DFT results

According to r2SCAN on HSE06 geometries, Al on Zr's site next to Ta on Zr's site in monoclinic ZrO2 (P21/c) (charge -1, spin 1/2, about C1 symmetry, nucleus: O with 1 Ta at 2.02 Å and 2 Zr at 2.08 to 2.11 Å, 2.02 Å from the atom with the most spin) has a ¹⁷O nuclear quadrupole coupling e²Qq/h of 2.40 MHz and a Voronoi atomic spin population ρ of 0.044 electrons. At the PBEsol on HSE06 geometries level, nitrogen on the oxygen site next to nitrogen on the oxygen site in ferroelectric orthorhombic HfO<sub>2</sub> (charge +3, spin 1/2, on the O site with 3 Hf at a mean 2.10 Å and the O site with 4 Hf at a mean 2.18 Å, about C1 symmetry, nucleus: O with 4 Hf at 2.14 to 2.28 Å, 4.39 Å from the atom with the most spin) (remark: the electron may be partly the host's own; the sign means little, as η is near 1) shows a ¹⁷O nuclear quadrupole coupling e²Qq/h of -0.64 MHz. At the DD-PBE0 on HSE06 geometries level, hafnium on the aluminum site next to nitrogen on the oxygen site in sapphire (Al<sub>2</sub>O<sub>3</sub>) (charge -1, spin 1/2, about C1 symmetry, nucleus: O with 3 Al at 1.79 to 1.99 Å and 1 Hf at 2.08 Å, 2.08 Å from the atom with the most spin) (remark: the sign means little, as η is near 1) shows a ¹⁷O nuclear quadrupole coupling e²Qq/h of -2.44 MHz.